PBEsol predicts that the La₂Au₆Al (11-20) surface [P-3m1] (12.5 Å slab) has a calculated band gap of 0.00 eV.
optB86b-vdW predicts that a Se_{S} (q = 0) center (site 2 of 3) in Cd₆S₅Se [C222] (24-atom supercell, referenced to the pure elements) (remark: doubtful: it includes the strain energy of another functional's geometry) has an energy of formation of 0.33 eV.